DFT results

We ran r2SCAN+rVV10 on Re$_{\mathrm{Cd}}$ in cadmoselite (CdSe) (remark: this charge state isn't settled) and found that its nearest-neighbour Re–Se distance, charge state +2 is 2.39 Å and its distance of the Re atom from the lattice site, charge +2 is 0.01 Å.